First-principles data

Compound & Symmetry & System & Method & Remark & Result \\
\hline
TlNi$_{3}$O$_{6}$ (100) & C2/m & 9.4 Å film & PBEsol & - & density of states within about 0.2 eV of the Fermi energy 0.366 states/eV per atom; electron spin polarization in an energy window around E$_{F}$ -40.34 %; largest atomic spin magnetic moment 0.782 μ_B \\
ordered Zr$_{0.5}$Ti$_{0.5}$N (001) & I4$_{1}$/amd & 4.4 Å film & r²SCAN & - & density of states within about 0.2 eV of the Fermi energy 0.540 states/eV per atom \\
TiCu3 & Pmmn & - & PBEsol & - & density of states within about 0.2 eV of the Fermi energy 0.651 states/eV per atom \\
Ta$_{2}$Pd$_{3}$ & I4/mmm & - & HSE06 & - & density of states within about 0.2 eV of the Fermi energy 0.459 states/eV per atom \\
ordered NiGa$_{0.8}$Al$_{0.2}$ (110) & P4/mmm & 6.1 Å film & HSEsol & - & density of states within about 0.2 eV of the Fermi energy 0.407 states/eV per atom \\
SrPtSb & P-6m2 & - & rev-vdW-DF2 & - & density of states within about 0.2 eV of the Fermi energy 0.511 states/eV per atom; mean Fermi velocity ⟨v$_{F}$⟩ 5.975 10⁵ m/s \\
TiV$_{2}$ (110) & I4/mmm & 6.4 Å film & r²SCAN+D3(BJ)-ATM & - & density of states within about 0.2 eV of the Fermi energy 1.681 states/eV per atom \\
Sr$_{3}$RuC$_{4}$ & C2/m & - & MS-PBEl & - & density of states within about 0.2 eV of the Fermi energy 0.133 states/eV per atom \\
Ca$_{3}$LaGe$_{2}$ (110) & Pmc2$_{1}$ & 12.7 Å film & vdW-DF2 & - & density of states within about 0.2 eV of the Fermi energy 0.511 states/eV per atom \\
thulium & - & (001) slab, about 8 Å thick, with Y for the outermost Tm & r²SCAN & doubtful & density of states within about 0.2 eV of the Fermi energy 2.439 states/eV per atom; electron spin polarization in an energy window around E$_{F}$ 83.61 % \\
TiIrAu & - & (100) slab, about 13 Å thick (on the ordered crystal's own axes), with Cu for the outermost Au & HSE06 & - & density of states within about 0.2 eV of the Fermi energy 0.500 states/eV per atom \\
Hf$_{3}$Fe$_{2}$In (101) & P4/mmm & 11.7 Å film & r²SCAN & - & density of states within about 0.2 eV of the Fermi energy 0.653 states/eV per atom \\
Hf$_{6}$MoAl (100) & I4/mmm & 4.5 Å film & PBEsol & - & density of states within about 0.2 eV of the Fermi energy 1.068 states/eV per atom \\
Sn3Se4 & C2/m & (001) surface, 18.6 Å film & HSE06 & - & density of states within about 0.2 eV of the Fermi energy 0.296 states/eV per atom \\
NbWMo$_{4}$ (010) & Cmm2 & 6.7 Å film & r²SCAN & - & density of states within about 0.2 eV of the Fermi energy 0.857 states/eV per atom \\
Ti$_{2}$NbGe$_{6}$ & C222 & - & r²SCAN & - & density of states within about 0.2 eV of the Fermi energy 0.330 states/eV per atom \\
La$_{2}$YRhPd$_{2}$Sn$_{3}$ (010) & Amm2 & 19.6 Å film & HSE06 & - & density of states within about 0.2 eV of the Fermi energy 0.340 states/eV per atom \\
Ti$_{3}$CoSi$_{2}$ (001) & Pnnm & 11.2 Å film & PBEsol & - & density of states within about 0.2 eV of the Fermi energy 1.020 states/eV per atom \\
ordered TaW$_{4.5}$Mo$_{0.5}$ (10-10) & P-3m1 & 7.8 Å film & HSE06 & - & density of states within about 0.2 eV of the Fermi energy 0.505 states/eV per atom \\
Y4CoPd & C2/c & (001) surface, 7.6 Å film & PBEsol & - & density of states within about 0.2 eV of the Fermi energy 1.089 states/eV per atom \\
Sr$_{2}$CaAg$_{3}$ (10-10) & P-3m1 & 9.3 Å film & HSE06 & - & density of states within about 0.2 eV of the Fermi energy 0.580 states/eV per atom \\
YAu (100) & Cmcm & 11.1 Å film & HSE06 & - & density of states within about 0.2 eV of the Fermi energy 0.601 states/eV per atom \\
Pt$_{3}$Ag$_{2}$ & - & (0001) slab, about 12 Å thick, with Ni for the outermost Pt & PBEsol & - & density of states within about 0.2 eV of the Fermi energy 1.602 states/eV per atom; electron spin polarization in an energy window around E$_{F}$ -76.39 %; largest atomic spin magnetic moment 0.613 μ_B \\
CuIn$_{4}$ (001) & P4/nbm & 5.8 Å film & r²SCAN & - & density of states within about 0.2 eV of the Fermi energy 0.437 states/eV per atom \\